Simulation summary

We ran HSE06 on a neutral H interstitial in RaHN (I4mm) (24-atom cell) (remark: doubtful) and found that its calculated widest gap in the density of states around EF is 0.810 eV.

When neutral yttrium on the iron site in B1 Fe1 Y1 (P4/nmm, No. 129) (calculated in a cell of 24 atoms) is calculated with PBEsol, the DOS within ~0.4 eV of EF is 0.897 states/eV per atom, the electron spin polarization in an energy window around EF is -17.53 %, the cell spin magnetic moment is 6.111 Bohr magnetons and the largest atomic spin magnetic moment is 1.514 Bohr magnetons.

When Au2 Ca1 Ga1 Ge1 (P4/nmm, No. 129) is calculated with r2SCAN, the DOS within ~0.2 eV of EF is 0.381 states/eV per atom.

We ran HISS+SOC on a neutral sulfur vacancy (3-fold site) in a sheet of S1 Sb2 Te2 (calculated in a cell of 40 atoms) (remark: doubtful: the cells may differ in a second way, such as a distortion that only some of them made, so their differences needn't come from the stated change) and found that its VBM depth below vacuum is 5.72 eV.

When the In1 Pd1 (001) surface (P213, No. 198) (slab thickness = 7.8 Å) is calculated with r2SCAN, the average distance from each atom to its closest neighbor is 2.696 angstrom, the separation of the film's two opposite outermost atomic planes is 6.121 angstrom and the closest atom–atom distance is 2.662 angstrom.

We ran AM05 on the Au2 Cu13 (010) surface (P-1, No. 2) (slab thickness = 10.8 Å) (remark: doubtful: it includes the strain energy of another functional's geometry) and found that its specific surface energy is 1.99 J/m2.

We ran r2SCAN+D3(BJ) on 1T-HfSe2 and found that its ΔHf is -1.56 eV atom⁻¹.

We ran PBEsol on Al2 Ba1 Ge2 La1 (P-3m1, No. 164) and found that its bulk modulus is 61 GPa.

We ran PBEsol on erbium at the silicon position (site 1 of 2) in keatite (SiO2) (P43212, No. 96) (sublattice concentration 1/12) and found that its lattice parameter along the a axis is 7.451 angstrom, its c lattice constant is 9.496 angstrom, its average bond length at the dopant site (4 nearest neighbors) is 2.065 angstrom and its ΔV_atom/V_atom is 2.918 %.

We ran HISS on the (001) surface of Zr2ZnN (Cmcm) (8.8 Å film) (remark: doubtful: it includes the strain energy of another functional's geometry) and found that its specific surface energy is 1.77 J/m2.

When the Al1 Nb1 Ni1 Ru1 (100) surface (I-4m2, No. 119) (slab thickness = 6.0 Å) is calculated with r2SCAN, the workfunction is 4.30 eV.

We ran MACE-MPA-0 (machine-learned potential) on Hf5Nb3In4 (Cm) (remark: doubtful: it relaxed to a cell whose proportions differ from the given one's by over 8%) and found that its bulk modulus is 117 GPa.

When the Mo1 Nb2 Ti1 (110) surface (Fm-3m, No. 225) (slab thickness = 4.5 Å) is calculated with r2SCAN, the average distance from each atom to its closest neighbor is 2.602 angstrom, the separation of the film's two opposite outermost atomic planes is 2.254 angstrom and the closest atom–atom distance is 2.561 angstrom.

We ran r2SCAN+D3(BJ)-ATM on a neutral oxygen vacancy (site 4 of 8) in Cd3 Ga2 Hf1 O8 (Cm, No. 8) (supercell size: 28 atoms, reference: pure elements) and found that its defect formation enthalpy ΔHf is 2.59 eV.

We ran PBEsol on a neutral germanium vacancy in ordered TiVGe0.5Si0.5 (P4mm, No. 99) (calculated in a cell of 24 atoms) and found that its DOS within ~0.4 eV of EF is 0.778 states/eV per atom.

We ran optB88-vdW on the Ga2 In4 Sr3 (010) surface (C2/m, No. 12) (slab thickness = 9.7 Å) and found that its workfunction is 3.78 eV.